formula & space group & system & method & result \\
\hline
GaIn$_{3}$P$_{3}$Sb & R3m & V$_{Ga}^{0}$ defect, 32-site supercell, all Δμ = 0 relative to the elemental phases & r²SCAN & E$_{form}$ 2.80 eV \\
ordered Ge$_{0.5}$Si$_{0.5}$O$_{2}$ & P2$_{1}$ & - & GGA-PBEsol & volume 14.6 A^3/atom \\
InGaP2 & P3m1 & (11-20) surface, 8.0 Å film & r²SCAN & average nearest-neighbor distance 2.379 Å; distance between the top and bottom atomic planes of the slab 6.661 Å; minimum distance between any two atoms 2.300 Å \\
Ti3C2Si & P63/mmc & Ge substituting for Si, 1 in 8 & GGA-PBE & lattice constant a 3.077 Å; unit-cell edge length c 17.75 Å; average distance from the dopant site to its 6 nearest neighbors 2.728 Å; change in average atomic volume 0.301 % \\